Computed values

crystal	symmetry	case	functional	remark	substitution energy [eV]
Nb2AlC MAX phase	P6_3/mmc	Sn_Al defect, 1 of 8 replaced	r2SCAN	-	0.4
MoIr3	P63/mmc	Ca substituting for Ir, 1 in 18	r2SCAN+SOC	doubtful: it includes the strain energy of another functional's geometry	2.7
Na2InBiI6	R3	Hf_Bi defect, 1 of 4 replaced	SCAN+rVV10	doubtful: it includes the strain energy of another functional's geometry	-1.3
TiRh3	Pm-3m	Bi substituting for Ti, 1 in 8	MS0	doubtful: it includes the strain energy of another functional's geometry	2.9
Sc2BiSe	R-3m	In_Sc defect, 1 of 14 replaced	MACE-MPA-0 (machine-learned potential)	-	2.2
Zr2WTi2C5	R-3m	P substituting for C (next to 6 Ti), 1 in 20	HSE06	-	0.4
iridium monoboride	P6_3/mmc	Al_B defect, 1 of 16 replaced	r2SCAN	-	0.7
CaCu2Zn2	I4/mmm	Ag_Zn defect, 1 of 10 replaced	PBEsol	-	0.3
La2Rh3CuAl4	P-4m2	Ag_Rh defect (4-fold site), 1 of 12 replaced	r2SCAN	-	1.4
La2Rh3Zn	R-3m	Al_Zn defect, 1 of 4 replaced	r2SCAN+SOC	-	-1.0
Sr3Mg2In9	C2/m	Ge substituting for In (8-fold site), 1 in 18	rev-vdW-DF2	doubtful: it includes the strain energy of another functional's geometry	0.2
SrMgAu2Ge2	C2/m	In_Au defect, 1 of 8 replaced	r2SCAN	doubtful	0.8